[MS-PBEl] Si₆Sn₂CGe₃ (space group Fmm2) (remark: doubtful: it includes the strain energy of another functional's geometry): energy of mixing from Si2CGe and Si2SnGe in the Fmm2 structure = 38.61 meV/atom